First-principles data

hydroxylated α-Al₂O₃(0001) (15.3 μ-OH nm⁻²) after Br-for-OH substitution at 5.1 nm⁻², 1.37 nm² slab cell
functional: HSE06//r2SCAN+rVV10
remark: a rebuilt layer, which a real surface needn't reach
lowest unoccupied state in the upper half of the slab, referenced to the vacuum level: -2.05 eV